Calculations on a C atom (bonded to 3 H and C; C-C 1.50 Å) of intact adsorbed acetylacetone (enol) on aminated m-HfO$_{2}$(001) with 3.8 bridging NH$_{2}$/nm² and 3.8 bridging OH/nm² (surface coverage 0.95 nm⁻²) with PBEsol ΔSCF on r²SCAN+rVV10 geometries (remark: not checked against measurements; the surface is metastable, as it has a lower form; at best metastable, as a reacted form is lower) yield a core-level C 1s binding-energy shift (relative to C bonded to 3 H and C in gaseous Hacac, 1.50 Å from its heavy neighbour) of -0.71 eV.

With PBEsol ΔSCF on r²SCAN+rVV10 geometries, we obtain for a C atom (in a molecule with no bond to the surface; bonded to 3 H and Si; one of 2 alike) of intact adsorbed SiMe2(OMe)2 on OH-terminated α-cristobalite SiO$_{2}$(101) bearing 4.9 single Si–OH groups per square nanometer (surface coverage 0.61 nm⁻²) (remark: not checked against measurements) a core-level C 1s binding-energy shift (relative to C bonded to 3 H and Si in gaseous SiMe2(OMe)2) of 0.13 eV.

Calculations on a C atom (in a molecule with no bond to the surface; bonded to 2 H and 2 C; one of 2 alike) of intact adsorbed tricarbonyl(1,3-cyclohexadiene)ruthenium on OH-terminated amorphous Al$_{2}$O$_{3}$ (7.2 OH nm⁻²) (surface coverage 0.90 nm⁻²) with r²SCAN ΔSCF on r²SCAN+rVV10 geometries (remark: not checked against measurements; one small patch, and a learned potential made the glass; the surface is metastable, as it has a lower form) yield a core-level C 1s binding-energy shift (relative to C bonded to 2 H and 2 C in gaseous Ru(chd)(CO)3) of -0.64 eV, an initial-state part of the C 1s shift (relative to C bonded to 2 H and 2 C in gaseous Ru(chd)(CO)3) of 0.09 eV and a final-state (screening) part of the C 1s shift (relative to C bonded to 2 H and 2 C in gaseous Ru(chd)(CO)3) of -0.73 eV.